Formula	Symmetry	Case	lab value	Method	Remark	Result
L12 Ni3Si	-	-	Young's modulus 139.3 GPa	HSE06 hybrid DFT	-	near-Fermi-level density of states (DOS, window half-width ≈ 0.2 eV) 0.329 states/eV per atom; Fermi velocity averaged over the Fermi surface 1.933 10⁵ m/s; shear modulus (VRH average) 110.8 GPa; polycrystalline Young's modulus (Hill) 287.1 GPa; elastic modulus C11 338.1 GPa; elastic modulus C12 183.4 GPa
Cd2PbSeTe2	I4/mmm	-	-	DFT (PBEsol)	-	near-Fermi-level density of states (DOS, window half-width ≈ 0.2 eV) 0.320 states/eV per atom; shear modulus (VRH average) 24.97 GPa; polycrystalline Young's modulus (Hill) 65.00 GPa; elastic modulus C11 85.93 GPa; elastic modulus C12 49.95 GPa; elastic modulus C13 28.43 GPa
Mn2Ga2Si	P-3m1	-2% biaxial strain in the (0001) plane	-	r2SCAN meta-GGA	-	near-Fermi-level density of states (DOS, window half-width ≈ 0.2 eV) 0.425 states/eV per atom; spin polarization near the Fermi level -29.95 %; largest local spin magnetic moment μ_spin 2.439 Bohr magnetons
ordered In2Se0.5S0.5	Amm2	+0.5% biaxial strain in the (001) plane	-	HSE06 hybrid DFT	-	near-Fermi-level density of states (DOS, window half-width ≈ 0.2 eV) 0.173 states/eV per atom; strain-induced change in total energy 0.282 meV per atom; half-trace of the in-plane stress tensor (compression negative) 0.333 GPa
Sn5Pt2	R-3m	-	-	HSE06 hybrid DFT	-	near-Fermi-level density of states (DOS, window half-width ≈ 0.2 eV) 0.319 states/eV per atom; shear modulus (VRH average) 33.43 GPa; polycrystalline Young's modulus (Hill) 89.11 GPa; elastic modulus C11 136.0 GPa; elastic modulus C12 68.74 GPa; elastic modulus C13 64.37 GPa
AuAgCe2Si2	P3m1	-3% uniaxial strain along [1-100]	-	DFT (PBEsol)	doubtful: the average over energy may be far from the value at the Fermi level itself, and can even change the other way	near-Fermi-level density of states (DOS, window half-width ≈ 0.2 eV) 2.833 states/eV per atom
Zn3PdBa	Pm-3m	at 6 GPa	-	HSE06 hybrid DFT	-	near-Fermi-level density of states (DOS, window half-width ≈ 0.2 eV) 0.343 states/eV per atom
Sn2CuZnO6	R3	-	-	r2SCAN meta-GGA	-	near-Fermi-level density of states (DOS, window half-width ≈ 0.2 eV) 0.462 states/eV per atom; spin polarization near the Fermi level -100 %; largest local spin magnetic moment μ_spin 0.654 Bohr magnetons